Calculated properties

Q: What does PBEsol+DMFT give for Sc2CoAl4Ge2 [I4/mmm, no. 139] ((100)-plane biaxial strain: -3.6%)?
A: The largest lasting moment of a d shell in the paramagnet is 0.053 μB, the largest instantaneous moment of a d shell is 1.266 μB and the mass enhancement of the quasiparticles is 1.032.

Task: estimate the DFT-r2SCAN result for Ta2WN3 [P3, no. 143] ((0001)-plane biaxial strain: -4.5%).
Answer: lattice constant a 4.954 Å, lattice constant c 5.997 Å, density 15.31 g/cm³, mean distance to the nearest neighbour 2.019 Å, shortest distance from N to its first shell of neighbours 1.947 Å and longest distance from N to its first shell of neighbours 2.152 Å